DFT results

Mn₂Au₃ [Fmmm], neutral gold vacancy (10-fold site), 30-atom cell, Mn-rich | hybrid DFT (HSE06) (remark: doubtful: it includes the strain energy of another functional's geometry) | defect formation enthalpy ΔH_f 0.69 eV
ordered CsYS₁.₅Te₀.₅ [P3m1], neutral yttrium vacancy (next to 6 S), 32-atom cell, from the pure elements | DFT (r2SCAN) | defect formation enthalpy ΔH_f 9.84 eV
Hf₃V₂Se₉Te [P3m1], neutral tellurium on the vanadium site (next to 3 Se and 3 Te), 45-atom cell, from the pure elements | r2SCAN+D3(BJ) (remark: doubtful: it includes the strain energy of another functional's geometry) | defect formation enthalpy ΔH_f 2.40 eV
MgNi₃ [P4̄m2], neutral nickel vacancy (12-fold site), 24-atom cell, Mg-rich | DFT-PBEsol | defect formation enthalpy ΔH_f 1.19 eV
Sr₂Ga₂Ge [C2/m], neutral krypton interstitial, 30-atom cell, from the pure elements | TM (remark: doubtful: it includes the strain energy of another functional's geometry) | defect formation enthalpy ΔH_f 3.00 eV
WB₂ [R3̄m], neutral oxygen interstitial, 36-atom cell, B-rich | hybrid DFT (HSE06) (remark: doubtful: it includes the strain energy of another functional's geometry) | defect formation enthalpy ΔH_f 1.33 eV
Sc₃Sb₂S [P3̄m1], neutral antimony vacancy, 24-atom cell, from the pure elements | DFT (r2SCAN) | defect formation enthalpy ΔH_f 3.08 eV
MoPd4 [I4/m], neutral H interstitial, 30-atom cell, Pd-rich | DFT-PBEsol | defect formation enthalpy ΔH_f -0.09 eV
Ba₂ScPd₄Sb₃ [P4̄m2], neutral palladium vacancy (site 2 of 3), 30-atom cell, from the pure elements | DFT-PBEsol | defect formation enthalpy ΔH_f 1.08 eV
Sc₈RuCu₂ [P1̄], neutral scandium vacancy (next to 1 Cu and 1 Ru), 33-atom cell, from the pure elements | DFT (r2SCAN) (remark: doubtful: a label or description may not fit the structure that was computed) | defect formation enthalpy ΔH_f 2.04 eV
Hf2TaS5Te [P3m1], neutral Hf-on-Ta antisite, 36-atom cell, from the pure elements | DFT (r2SCAN) (remark: doubtful: it includes the strain energy of another functional's geometry) | defect formation enthalpy ΔH_f -1.99 eV
Zr4AlC3 [P63/mmc], neutral C vacancy (site 1 of 2), 48-atom cell, from the pure elements | DFT-PBEsol | defect formation enthalpy ΔH_f 1.69 eV
1T-CrTe₂, neutral tellurium vacancy, 27-atom cell, Cr-rich | SevenNet-0 (machine-learned potential) (remark: doubtful: it includes the strain energy of another functional's geometry) | defect formation enthalpy ΔH_f 0.91 eV
Ba₃Ru₂O₇ [I4/mmm], neutral barium vacancy (12-fold site), 24-atom cell, from the pure elements | DFT-PBEsol (remark: doubtful) | defect formation enthalpy ΔH_f 5.79 eV
ordered In₀.₂₅Al₀.₇₅As₀.₅Sb₀.₅ [P4̄m2], neutral aluminum vacancy (next to 2 As and 2 Sb), 32-atom cell, from the pure elements | DFT-PBEsol | defect formation enthalpy ΔH_f 2.80 eV
Y₃Au₂Al [P4/mmm], neutral boron interstitial, 24-atom cell, from the pure elements | PET-OMAD-S (machine-learned potential) | defect formation enthalpy ΔH_f 0.89 eV